Ru2B3 (P63/mmc), hafnium substitutional on ruthenium, 1 in 16 | DFT-LDA | DOS near EF (about ±0.4 eV): 0.246 states/eV per atom
Sc4Ir7Ge6 (Im-3m), gallium substitutional on germanium, 1 in 12 | HSE06 hybrid DFT | DOS near EF (about ±0.4 eV): 0.315 states/eV per atom
Ca3GeN (Pm-3m), silicon substitutional on germanium, 1 in 8 | DFT (PBEsol) | DOS near EF (about ±0.4 eV): 0.675 states/eV per atom
Ba2Cu4SnGe3 (P-4m2), neutral copper antisite on the germanium site (4-fold site), 30-atom cell | r2SCAN meta-GGA | DOS near EF (about ±0.4 eV): 0.474 states/eV per atom